Simulation summary

According to HISS, a C dangling bond (backed by three C, a C on a Si site of the top layer) with As in place of the C near the interface of SiO2 on the polar faces of 4H-SiC (model 4) (1.1 Å deep in 4H-SiC, interface 1, Si-face (0001) 4H-SiC/SiO<sub>2</sub>) (remark: one site in one model; the same calculation in HSE06 missed its lab check) has an E<sub>t</sub> − E<sub>v</sub> (+1/0), 4H-SiC of 0.46 eV.